With PBE0-D3(BJ), we obtain for gaseous Ta(NEt)(OH)3 a molecular dipole moment of 2.49 D, an ε_HOMO of -7.13 eV, a theoretical HOMO/LUMO gap, ΔE_H-L of 6.59 eV, a zero-point vibrational energy of 290.6 kJ/mol, a molar entropy under standard conditions of pressure, 298 K of 428 J/(mol K) and a wavenumber of the strongest IR-active mode in the harmonic approximation of 3960 cm⁻¹. Calculations on Ni(Me-amd)2 adsorbed on Si-terminated NiSi2(111) (Me-amd: N,N'-dimethylacetamidinate) with rev-vdW-DF2 yield a shortest Ni-Si distance (adsorbate Ni, surface Si) of 2.30 angstrom, a shortest nickel-nickel bond from adsorbate to surface of 2.45 angstrom, a shortest N-Si distance (adsorbate N, surface Si) of 1.80 angstrom, a largest C-N bond length inside the adsorbate of 1.47 angstrom, a d(C–C) in the adsorbate of 1.51 angstrom and a largest Ni-N bond length inside the adsorbate of 1.97 angstrom. Calculations on the H adatom on GaN(0001) with 3/4 of the top-layer Ga atoms capped by NH2 and 1/4 by NH3 (coverage 0.95 per nm²) with RPBE-D3//r2SCAN+rVV10 (remark: not checked against measurements; a self-trapped state could be lower; the gap nearly closes, so it's sensitive to the cell and method; the slab has an unscreened polarization field) yield an adsorption energy (negative if bound) of -1.29 eV and an adsorption energy relative to ½ H2 of 1.00 eV. With PBEsol, we obtain for Mo_4 on the (101) face of α-cristobalite SiO2, single silanol number 4.9 OH/nm² (lowest form found, unreacted with the surface) (remark: the same calculation in r2SCAN+rVV10 missed its lab check; may include a change of the surface itself; rests on an intact structure that is metastable against reacting with the surface; the flat form isn't level) a cluster binding energy per atom vs. separated adatoms on the surface (positive = bound) of 3.39 eV, a reaction energy for cluster(N) → cluster(N−1) + isolated adatom, all adsorbed of 5.04 eV, an energy per atom relative to the bulk metal of 3.43 eV, an average binding energy per atom of the supported cluster, free-atom reference (positive = bound) of 3.69 eV and a fragmentation energy into adsorbed clusters of 2 and 2 atoms of 3.52 eV.